DFT-HSE06 gives the arsenic–scandium complex (As<sub>N</sub>–Sc<sub>Ga</sub>) in wurtzite GaN (charge +2, spin 1, about Cs symmetry, nucleus: Ga with 3 N at 1.89 to 1.91 Å and 1 As at 2.41 Å, 2.41 Å from the atom with the most spin, mean of 2 alike) (remark: the isotropic part lacks core polarization) a ⁶⁹Ga principal hyperfine coupling constant (smallest in magnitude) of -51.2 MHz, a middle principal value of A(⁶⁹Ga) by magnitude of -95.0 MHz and a principal value of A(⁶⁹Ga) with the greatest magnitude of -95.8 MHz.
DFT-HSE06 gives gallium-site osmium (Os<sub>Ga</sub>) in monoclinic Ga<sub>2</sub>O<sub>3</sub> (charge +2, spin 3/2, on the Ga site with 6 O at a mean 2.00 Å, about Cs symmetry, nucleus: Ga with 4 O at 1.81 to 1.90 Å, 3.41 Å from the atom with the most spin, mean of 2 alike) (remark: the isotropic part lacks core polarization) a ⁶⁹Ga principal hyperfine coupling constant (smallest in magnitude) of 10.4 MHz, a middle principal value of A(⁶⁹Ga) by magnitude of 10.6 MHz and a principal value of A(⁶⁹Ga) with the greatest magnitude of 15.2 MHz.